{"formula": "chalcopyrite MgGeP2", "xc": "PBEsol+D3(BJ)", "formation energy per atom [eV/atom]": -0.25}
{"formula": "Hf3Zr3As3P2N", "sg": "Cm, no. 8", "xc": "N12", "calculated band gap Eg [eV]": 0.00}
{"formula": "BaCu4As2", "sg": "Cmmm, no. 65", "case": "at 15 GPa", "xc": "r2SCAN", "remark": "doubtful: two programs disagree under PBEsol", "unit-cell parameter a [Å]": 3.947, "longest Cu bond length in the first coordination shell [Å]": 2.797}
{"formula": "ZnGa2SiAs4", "sg": "I-42m, no. 121", "case": "biaxially strained by +2% in the (100) plane, cell otherwise fixed", "xc": "HISS", "calculated Eg (direct) [eV]": 1.821, "strain energy Es [meV per atom]": 9.792, "average of the two in-plane principal stresses (tension taken as positive) [GPa]": 3.428}